| Compound | Space group | Theory | Calculated HISS band gap [eV] | Calculated smallest vertical gap relative to the band gap Eg, both from HISS [eV] |
|---|---|---|---|---|
| beta-SnF2 | P212121 | HISS | 4.58 | 0.71 |
| Al2MgO4 spinel | - | HISS | 8.37 | 0.01 |